Calculated properties

Crystal & Space group & Functional & Formation energy referenced to the P2/m phases of K$_{2}$ThSnSe$_{4}$ and K$_{2}$ThSnS$_{4}$ [meV per atom] \\
\hline
K2ThSnSe2S2 & P2/m & rev-vdW-DF2 & 21.65 \\